Simulation summary

## Al1 Ga1 Rb2 Sn4 [Cc, No. 9], temperature: 600, bands: hse06, carriers: holes, doping: 19
r2SCAN's bands fitted to HSE06's (with spin-orbit coupling) results
band gap of the bands used, in HSE06 with spin-orbit coupling: 0.56 eV

## LiBe2NOF6 [P3121]
r2SCAN+D3 results
density: 2.12 g/cm³
energy above competing phases: 30 meV/atom